[r2SCAN+rVV10] anatase TiO₂:Ga,W (2 Ga and 1 W at Ti sites, 16-formula-unit cell), stress-free, lowest-energy arrangement identified (remark: this method missed its lab check; these methods wrongly put other TiO2 phases below rutile): energy relative to the rutile phase = 37.9 meV per formula unit
[DFT (LDA)] anatase TiO₂:In,W (2 In and 1 W at Ti sites, 16-formula-unit cell), stress-free, lowest-energy arrangement identified (remark: the same calculation in r2SCAN+rVV10 missed its lab check; the rutile cell can't hold a distortion that may lower it; these methods wrongly put other TiO2 phases below rutile): energy relative to the rutile phase = 3.0 meV per formula unit
[r2SCAN+rVV10] TiO₂ (anatase, 16 f.u.) with W on 1 of the Ti sites and N on 2 of the O sites, stress-free, lowest-energy arrangement identified (remark: this method missed its lab check; these methods wrongly put other TiO2 phases below rutile): energy relative to the rutile phase = -4.1 meV per formula unit